Computed values

compound & space group & theory & remark & energy of mixing from YSi and YGe in the Cmcm structure [meV/atom] \\
\hline
Y4Si3Ge & Cm & rev-vdW-DF2 & doubtful: it includes the strain energy of another functional's geometry & 5.556 \\